Computed values

| formula | space group | system | functional | theoretical band gap [eV] |
|---|---|---|---|---|
| rhombohedral Mg2Pb3S5 | No. 166 | uniaxial [1-100] strain of -2% | PBEsol0 | 0.92 |
| K4SeTe | P4/mmm | - | hybrid DFT (HSE06) | 2.81 |
| tetragonal GeSi3 | No. 115 | at 2 GPa | revPBE0 | 1.56 |
| KBaAs | F-43m | - | hybrid DFT (HSE06) | 1.56 |
| LiNbO3-type ZnGeO3 | - | strained +1.8% in shear between [1-100] and [11-20] | DFT (LDA) | 1.80 |
| TiRu3B | Pm-3m | - | HSE03+SOC | 0.00 |
| tetragonal Sr4PbS5 | No. 139 | keeping the Sr4CaS5 lattice | rSCAN | 1.71 |
| ScHfNO2 | I212121 | - | mTASK | 3.51 |